Crystal	Space group	Theory	Bulk modulus [GPa]
rhombohedral LaBiSc2O6	R3, no. 146	CAM-B3LYP+SOC	111
Cs2Na2HgAs2	R-3m	DFT-PBEsol	15
SrMgAg	I4/mmm	DFT-PBEsol	33
Cr7Ge	Pm-3	DFT-PBEsol	261
orthorhombic Mg2CdZnSe2S2	Amm2, no. 38	DFT-PBEsol	57
orthorhombic Ba3SeTe2	Immm, no. 71	DFT-PBEsol	34
InO	I4/mmm	DFT-PBEsol	92
tetragonal Cs2H2S	I4/mmm, no. 139	PET-OMAD-S (machine-learned potential)	18